180° polarization domain wall on (314̄0) in wurtzite-structure BeO, an IDB* with a kink every 3½ cells, whose step moves those kinks, at +2% biaxial strain across the polar axis
functional: r2SCAN
remark: not checked against measurements
domain wall formation energy per unit area: 217.7 mJ/m²
Ea for one-step motion of the whole domain wall, per unit area: 128.6 mJ/m²
change in polarization across the domain wall: 237.2 μC cm⁻²

180° polarization domain wall on (314̄0) in wurtzite-structure AlN, an IDB* with a kink every 3½ cells, whose step moves those kinks
functional: PBEsol
remark: not checked against measurements
domain wall formation energy per unit area: 281 mJ/m²
Ea for one-step motion of the whole domain wall, per unit area: 134.5 mJ/m²
change in polarization across the domain wall: 267.3 μC cm⁻²

180° (010) wall between ferroelectric domains of Pca21 orthorhombic ZrO₂, with the tetragonal pattern reversed and the polar layers in register, which is locally Pbca, strained across the polar axis by 0% along a and -1.5% along b
functional: HSE06 on r2SCAN+rVV10 geometries
remark: not checked against measurements
domain wall formation energy per unit area: -17.7 mJ/m²
barrier for the whole wall to move one step with oxygen crossing the cation plane: 201.8 mJ/m²

the 180° domain wall on (10-10) in wurtzite Zn0.917Cd0.083O, the zigzag inversion boundary IDB*, one random arrangement of 216 sites
functional: LDA on r2SCAN+rVV10 geometries
remark: not checked against measurements
domain wall formation energy per unit area: 169 mJ/m²
mean areal energy barrier for flat-wall motion over one step: 264 mJ/m²

180° polarization domain wall on (101̄0) in wurtzite-structure SiC, the zigzag inversion boundary IDB*, at +4% biaxial strain across the polar axis
functional: LDA on r2SCAN+rVV10 geometries
remark: not checked against measurements
domain wall formation energy per unit area: 396.5 mJ/m²
Ea for one-step motion of the whole domain wall, per unit area: 801.0 mJ/m²

180° ferroelectric domain wall on (110) in tetragonal BaTiO₃, at -1.5% biaxial strain across the polar axis
functional: r2SCAN
remark: not checked against measurements
domain wall formation energy per unit area: 26.9 mJ/m²
Ea for one-step motion of the whole domain wall, per unit area: 86.1 mJ/m²
change in polarization across the domain wall: 97.2 μC cm⁻²

180° (100) wall between ferroelectric domains of Pca21 orthorhombic HfO₂, with the tetragonal pattern reversed and the polar layers in register, at -1% biaxial strain across the polar axis
functional: HSE06 on r2SCAN+rVV10 geometries
remark: not checked against measurements
domain wall formation energy per unit area: 271.8 mJ/m²
barrier for the whole wall to move one step with oxygen crossing the cation plane: 37.7 mJ/m²

180° polarization domain wall on (112̄0) in wurtzite-structure Al₀.₄₁₇Ga₀.₅₈₃N, the armchair inversion boundary, one random arrangement of 240 sites
functional: PBEsol on r2SCAN+rVV10 geometries
remark: not checked against measurements
domain wall formation energy per unit area: 340 mJ/m²
mean areal energy barrier for flat-wall motion over one step: 309 mJ/m²